Computed values

We ran r2SCAN+rVV10//rev-vdW-DF2 on SiH3Cl* → SiH2Cl* + H* on Ni/Si-terminated NiSi(111) with 1.7 preadsorbed CH2CHCH2 per nm² (simulation cell of 1.16 nm² in the surface plane) (remark: the same calculation in rev-vdW-DF2 missed its lab check on clean surfaces' barriers; the barrier may be too low, as DFT didn't follow the whole path) and found that its energy barrier for the surface reaction from the adsorbed initial state is 0.01 eV, its E_a,rev (from separately adsorbed products) is 1.22 eV and its transition-state level on the energy profile, with the gas-phase reactant as zero is -0.62 eV.

When cyclo[C(CHCH2)CCHCHCH]* → cyclo[C(CHCH2)CCCHCH]* + H* on the Al-terminated (100) surface of NiAl is calculated with RPBE//rev-vdW-DF2, the energy barrier for the surface reaction from the adsorbed initial state is 1.33 eV.

We ran RPBE//rev-vdW-DF2 on the reaction Al(N(CH3)2)(C2H5)2* → Al(N(CH3)2)(C2H5)* + C2H5* on Al-terminated D023-ZrAl3(110) and found that its energy barrier for the surface reaction from the adsorbed initial state is 0.08 eV and its transition-state level on the energy profile, with the gas-phase reactant as zero is -0.54 eV.

We ran RPBE//rev-vdW-DF2 on cyclo[CH2CH2CH2CH2CH2CH]* → cyclo[CH2CH2CH2CH2CHCH]* + H* on the Si-terminated (110) surface of Mo5Si3 (remark: the barrier may be too low, as DFT didn't follow the whole path) and found that its energy barrier for the surface reaction from the adsorbed initial state is 1.44 eV.

We ran r2SCAN+rVV10//rev-vdW-DF2 on the reaction Mo(CH2CHCH2)Cp(CO)2* → Mo(CH2CCH2)Cp(CO)2* + H* on Mo(111) (remark: the same calculation in rev-vdW-DF2 missed its lab check; the barrier may be far too high, as the path may not begin at the reactant's lowest pose) and found that its energy barrier for the surface reaction from the adsorbed initial state is 1.00 eV and its transition-state level on the energy profile, with the gas-phase reactant as zero is -4.50 eV.

We ran rev-vdW-DF2 on the elementary step PtO(CH2CHCH2)* + * → PtO* + CH2CHCH2* on Pt(111) (remark: this method missed its lab check; DFT didn't follow the whole path) and found that its energy barrier for the surface reaction from the adsorbed initial state is 0.50 eV.

We ran RPBE//rev-vdW-DF2 on bond scission in MoBr4* giving MoBr3* + Br* on Si-terminated tetragonal MoSi2(112) after adsorption of an additional 16.9 Si atoms nm⁻² (simulation cell of 1.24 nm² in the surface plane) (remark: the surface itself rearranges; the layer rearranges into a lower form than its reference; an adsorbed state may be short-lived; the layer has a lower arrangement that the search missed; the saddle has no imaginary mode on a rigid slab; counts from the reactant's rearranged layer) and found that its energy barrier for the surface reaction from the adsorbed initial state is 0.03 eV.

When the reaction N2O* → NO* + N* on Ru(0001) precovered with 2.9 PF3 per nm² (1.02 nm² cell) is calculated with optB88-vdW//rev-vdW-DF2 (remark: the same calculation in rev-vdW-DF2 missed its lab check on clean surfaces' barriers), the energy barrier for the surface reaction from the adsorbed initial state is 0.10 eV, the E_a,rev (from separately adsorbed products) is 2.21 eV, the transition-state level on the energy profile, with the gas-phase reactant as zero is -1.07 eV and the ΔΔE_TS (covered − clean, each vs. gas phase) is 0.08 eV.

We ran RPBE//rev-vdW-DF2 on the reaction SiH3CH3* → CH3* + SiH3* on Si-terminated TaSi2(10-12) precovered with 7.9 CH3O per nm² (simulation cell of 1.53 nm² in the surface plane) (remark: the surface itself rearranges; the layer rearranges into a lower form than its reference; an adsorbed state may be short-lived; it may split as it lands; the layer has a lower arrangement that the search missed; the barrier may be too high, as the path starts above the reactants' lowest state; counts from the reactant's rearranged layer; the top may be too high, as its layer is in a higher form than the reactant's; the search may have missed a lower arrangement of the layer; may include a further rebuilding of the surface; the reactant is unbound in this method, so this means little) and found that its energy barrier for the surface reaction from the adsorbed initial state is 5.09 eV.

We ran RPBE//rev-vdW-DF2 on the elementary step C2H2* → CHC* + H* at the Co/Si-terminated (110) surface of CoSi2 and found that its energy barrier for the surface reaction from the adsorbed initial state is 1.91 eV and its transition-state level on the energy profile, with the gas-phase reactant as zero is -0.10 eV.

We ran r2SCAN+rVV10//rev-vdW-DF2 on SiH3CH3* → SiH2CH3* + H* on Co/Si-terminated CoSi(100) with 4.3 preadsorbed PF3 per nm² (simulation cell of 1.17 nm² in the surface plane) (remark: the same calculation in rev-vdW-DF2 missed its lab check on clean surfaces' barriers; the slab's lower magnetic state isn't used) and found that its energy barrier for the surface reaction from the adsorbed initial state is 0.17 eV, its E_a,rev (from separately adsorbed products) is 0.15 eV, its transition-state level on the energy profile, with the gas-phase reactant as zero is -1.14 eV and its ΔΔE_TS (covered − clean, each vs. gas phase) is 0.11 eV.

When the reaction Rh(hfac)(CO)2* → Rh(hfac)(CO)* + CO* on Rh(211) precovered with 11.2 B per nm² (1.78 nm² cell, hfac: hexafluoroacetylacetonate) is calculated with optB88-vdW//rev-vdW-DF2 (remark: the same calculation in rev-vdW-DF2 missed its lab check on clean surfaces' barriers), the energy barrier for the surface reaction from the adsorbed initial state is 0.12 eV and the transition-state level on the energy profile, with the gas-phase reactant as zero is -3.14 eV.

When the surface reaction CH3OH_ads → CH3_ads + OH_ads at the Si/Ti-terminated (0001) surface of Ti5Si3 is calculated with r2SCAN+rVV10//rev-vdW-DF2 (remark: the same calculation in rev-vdW-DF2 missed its lab check; run without spin, with rev-vdW-DF2's change with spin added; the program warned about an electronic state), the energy barrier for the surface reaction from the adsorbed initial state is 0.82 eV and the transition-state level on the energy profile, with the gas-phase reactant as zero is -0.37 eV.

We ran RPBE//rev-vdW-DF2 on the reaction Ir(MeCp)(cod)* → Ir(cod)* + (MeCp)* on Ir(100) (cod: 1,5-cyclooctadiene) (remark: the path may rise further; only an estimate, as no saddle converged) and found that its energy barrier for the surface reaction from the adsorbed initial state is 0.23 eV and its transition-state level on the energy profile, with the gas-phase reactant as zero is 0.33 eV.

We ran RPBE//rev-vdW-DF2 on the reaction Ru(Cp)* → Ru(cyclo[CCHCHCHCH])* + H* on Al/Ru-terminated RuAl(110) and found that its energy barrier for the surface reaction from the adsorbed initial state is 1.21 eV.

When the reaction SiCl4* → SiCl3* + Cl* on Ni-terminated δ-Ni2Si(100) (axes b < a < c) precovered with 7.6 O per nm² (1.05 nm² cell) is calculated with r2SCAN+rVV10//rev-vdW-DF2 (remark: the same calculation in rev-vdW-DF2 missed its lab check on clean surfaces' barriers; the surface itself rearranges; the layer rearranges into a lower form than its reference; the layer has a lower arrangement that the search missed; counts from the reactant's rearranged layer; may include a further rebuilding of the surface), the energy barrier for the surface reaction from the adsorbed initial state is 0.74 eV.

When the reaction Ti(N(CH3)2)2Cl2* → Ti(CH3NCH2)(N(CH3)2)Cl2* + H* on Si-terminated C54-TiSi2(111) precovered with 8.8 Cl per nm² (1.36 nm² cell) is calculated with optB88-vdW//rev-vdW-DF2 (remark: the same calculation in rev-vdW-DF2 missed its lab check on clean surfaces' barriers; the surface itself rearranges; the layer rearranges into a lower form than its reference; the barrier may be too high, as the path starts above the reactants' lowest state; counts from the reactant's rearranged layer; the top may be too high, as its layer is in a higher form than the reactant's; the search may have missed a lower arrangement of the layer; may include a further rebuilding of the surface), the energy barrier for the surface reaction from the adsorbed initial state is 1.50 eV.

When the reaction N2* → 2 N* on Al/Cu-terminated θ-CuAl2(101) is calculated with rev-vdW-DF2 (remark: this method missed its lab check), the energy barrier for the surface reaction from the adsorbed initial state is 0.41 eV and the transition-state level on the energy profile, with the gas-phase reactant as zero is 0.33 eV.

We ran r2SCAN+rVV10//rev-vdW-DF2 on the elementary step Hf(NH3)F* → Hf(NH2)F* + H* at the Hf/N-terminated (100) surface of HfN (remark: the same calculation in rev-vdW-DF2 missed its lab check; the barrier may be too low, as DFT didn't follow the whole path) and found that its energy barrier for the surface reaction from the adsorbed initial state is 0.14 eV.

We ran rev-vdW-DF2 on I elimination from cyclo[CH(SiI)CHCHCHCH]* to cyclo[CH(Si)CHCHCHCH]* + I* on HfSi(210) with Si termination (axes b < c < a) (remark: this method missed its lab check) and found that its energy barrier for the surface reaction from the adsorbed initial state is 0.24 eV.

When the reaction AlH3(N(CH3)3)* → AlH3* + N(CH3)3* on Al-terminated Al3Ti(110) precovered with 6.4 I per nm² (1.4 nm² cell) is calculated with optB88-vdW//rev-vdW-DF2 (remark: the same calculation in rev-vdW-DF2 missed its lab check on clean surfaces' barriers; an adsorbed state may be short-lived; the layer has a lower arrangement that the search missed; only an estimate, as no saddle converged), the energy barrier for the surface reaction from the adsorbed initial state is 0.94 eV.

We ran r2SCAN+rVV10//rev-vdW-DF2 on the reaction Si3H8* → SiH3SiHSiH3* + H* on Si-terminated Mo3Si(110) precovered with 17.0 O per nm² (1.35 nm² cell) (remark: the same calculation in rev-vdW-DF2 missed its lab check on clean surfaces' barriers; the surface itself rearranges; the layer rearranges into a lower form than its reference; an adsorbed state may be short-lived; it may split as it lands; the layer has a lower arrangement that the search missed; the saddle has no imaginary mode on a rigid slab; counts from the reactant's rearranged layer; the top may be too high, as its layer is in a higher form than the reactant's; the search may have missed a lower arrangement of the layer; may include a further rebuilding of the surface) and found that its energy barrier for the surface reaction from the adsorbed initial state is 1.36 eV.

When the reaction MoH2Cp2* → MoHCp2* + H* on Mo/N-terminated β-Mo2N(001) is calculated with RPBE//rev-vdW-DF2 (remark: an adsorbate's ring lies on the surface, and has nearly left its metal; it probably has a faster way to split), the energy barrier for the surface reaction from the adsorbed initial state is 0.52 eV.

We ran rev-vdW-DF2 on the surface step AlH(CH3)2(ads) → AlH(CH3)(ads) + CH3(ads) on Al/Rh-terminated RhAl(110) with a preadsorbed CH2CHCH2 coverage of 3.0 nm⁻² (simulation cell of 1.01 nm² in the surface plane) (remark: this method missed its lab check on clean surfaces' barriers; the saddle has no imaginary mode on a rigid slab) and found that its energy barrier for the surface reaction from the adsorbed initial state is 0.96 eV, its E_a,rev (from separately adsorbed products) is 0.85 eV and its transition-state level on the energy profile, with the gas-phase reactant as zero is -1.42 eV.

We ran RPBE//rev-vdW-DF2 on the reaction Cu(iPr-amd)* → Cu(CH3CH(CH3)NC(CH2)NCH(CH3)CH3)* + H* on Al/Cu-terminated η2-CuAl(001) (axes b < c < a) (iPr-amd: N,N'-diisopropylacetamidinate) and found that its energy barrier for the surface reaction from the adsorbed initial state is 1.60 eV and its transition-state level on the energy profile, with the gas-phase reactant as zero is -1.06 eV.

When the reaction Si3H8* → SiH3SiH2* + SiH3* on Si-terminated IrSi(011) (axes b < a < c) precovered with 8.9 Cl per nm² (simulation cell of 1.57 nm² in the surface plane) is calculated with r2SCAN+rVV10//rev-vdW-DF2 (remark: the same calculation in rev-vdW-DF2 missed its lab check on clean surfaces' barriers; only an estimate, as no saddle converged), the energy barrier for the surface reaction from the adsorbed initial state is 2.80 eV, the E_a,rev (from separately adsorbed products) is 5.52 eV and the transition-state level on the energy profile, with the gas-phase reactant as zero is 2.44 eV.

When the reaction Ni(CH2CHCH2)(Cp)* → Ni(CH2CHCH2)* + (Cp)* on Si-terminated NiSi2(111) precovered with 7.8 Cl per nm² (simulation cell of 1.15 nm² in the surface plane) is calculated with rev-vdW-DF2 (remark: this method missed its lab check on clean surfaces' barriers; the surface itself rearranges; the layer rearranges into a higher form than its reference, and a lower one may exist; DFT didn't follow the whole path), the energy barrier for the surface reaction from the adsorbed initial state is 2.62 eV and the transition-state level on the energy profile, with the gas-phase reactant as zero is 1.96 eV.

When the reaction WOCl4* → WCl4* + O* on Si-terminated tetragonal WSi2(112) precovered with 5.6 I per nm² (1.24 nm² cell) is calculated with rev-vdW-DF2 (remark: this method missed its lab check on clean surfaces' barriers; the surface itself rearranges; the layer rearranges into a higher form than its reference, and a lower one may exist; the layer has a lower arrangement that the search missed; the barrier may be too high, as the path starts above the reactants' lowest state; may include a further rebuilding of the surface), the energy barrier for the surface reaction from the adsorbed initial state is 1.31 eV.

When the reaction Al(C2H5)3* → Al(C2H5)2* + C2H5* on Al-terminated Al3Ta(110) precovered with 2.9 N(CH3)2 per nm² (1.4 nm² cell) is calculated with r2SCAN+rVV10//rev-vdW-DF2 (remark: the same calculation in rev-vdW-DF2 missed its lab check on clean surfaces' barriers; it may split as it lands; the layer rearranges into a higher form than its reference, and a lower one may exist), the energy barrier for the surface reaction from the adsorbed initial state is 0.04 eV.

When the elementary step AlH(CH3)2* → Al(CH3)2* + H* on Al3Sc(111) (Al/Sc termination) precovered with 3.0 cyclopentadienyl (Cp) per nm² (simulation cell of 2.03 nm² in the surface plane) is calculated with rev-vdW-DF2 (remark: this method missed its lab check on clean surfaces' barriers; the surface itself rearranges; may include a further rebuilding of the surface), the energy barrier for the surface reaction from the adsorbed initial state is 0.08 eV, the E_a,rev (from separately adsorbed products) is 0.33 eV and the transition-state level on the energy profile, with the gas-phase reactant as zero is -1.20 eV.